Computed values

hafnium zirconate (HfZrO4) (Pc), Ta-on-Hf substitution, polar orthorhombic structure, Hf and Zr in alternate (001) atomic planes, charge -1, spin quantum number 1, close to C1 point symmetry by r2SCAN on HSE06 geometries -> total hafnium spin population 0.08 electrons, total oxygen spin population 0.50 electrons, total tantalum spin population 1.19 electrons, total zirconium spin population 0.23 electrons
hafnium(IV) oxide (HfO2) (Pca21), N-on-O substitution complexed with a Sc-on-Hf substitution, q = +3, S = 1/2, 3-fold coordinated O site with a mean Hf–O distance of 2.10 Å, approximate C1 symmetry by r2SCAN on HSE06 geometries (remark: the electron may be partly the host's own) -> total hafnium spin population 0.02 electrons, total nitrogen spin population 0.55 electrons, total oxygen spin population 0.42 electrons, total scandium spin population 0.02 electrons
m-zirconium(IV) oxide, Hf-on-Zr substitution complexed with a La-on-Zr substitution, defect charge 0, electron spin 1/2, point symmetry ~C1 by r2SCAN on HSE06 geometries (remark: a lower, rearranged state exists) -> total hafnium spin population -0.01 electrons, total lanthanum spin population 0.02 electrons, total oxygen spin population 1.01 electrons, total zirconium spin population -0.02 electrons